Computed values

| compound | space group | case | theory | remark | excess energy with respect to bulk at 0 K [eV atom⁻¹] | excess energy normalized by the nominal surface area at 0 K [J m-2] |
|---|---|---|---|---|---|---|
| Nb | Im-3m | suspended 1.09 nm diameter [110]-oriented nanowire, 24 atoms per period | DFT-r2SCAN | not checked against measurements; magnetic here, unlike the bulk, perhaps spuriously | 1.028 | 2.45 |